Simulation summary

We ran PBEsol on RuAl (Pm3̄m) (stretched along [221], otherwise unconstrained) (remark: not checked against measurements; in r2SCAN an instability sets in before the peak) and found that its engineering strain at the peak of the tensile stress–strain curve is 17.5 %.
We ran RPBE on Ru (P6₃/mmc) (stretched along [101̄1], otherwise unconstrained) (remark: not checked against measurements) and found that its engineering strain at the peak of the tensile stress–strain curve is 9.6 %.